Zn₂HgSe₃ (Imm2, no. 44), pair: Hg Zn by a learned potential → minimum MLIP antisite pair formation energy (cells relaxed with the MLIP, not with DFT) 0.07 eV, machine-learned potential energy difference, lowest competing ordering minus the given structure, in cells relaxed by that potential and not by DFT (smallest cells, or any size if clearly below that structure) 6 meV atom⁻¹
V₃Mn₂Pb₂NaO₁₂ (I4₁/acd, no. 142), pair: Na Pb by a learned potential → minimum MLIP antisite pair formation energy (cells relaxed with the MLIP, not with DFT) -0.10 eV, machine-learned potential energy difference, lowest competing ordering minus the given structure, in cells relaxed by that potential and not by DFT (smallest cells, or any size if clearly below that structure) -3 meV atom⁻¹
MoTa (Pm3̄m, no. 221) by a learned potential → minimum MLIP antisite pair formation energy (cells relaxed with the MLIP, not with DFT) 0.49 eV, machine-learned potential energy difference, lowest competing ordering minus the given structure, in cells relaxed by that potential and not by DFT (smallest cells, or any size if clearly below that structure) 13 meV atom⁻¹
Sn₂PdTl₂Cs₂Te₉ (Fmmm, no. 69), pair: Cs Tl by a learned potential → minimum MLIP antisite pair formation energy (cells relaxed with the MLIP, not with DFT) 0.19 eV, machine-learned potential energy difference, lowest competing ordering minus the given structure, in cells relaxed by that potential and not by DFT (smallest cells, or any size if clearly below that structure) 14 meV atom⁻¹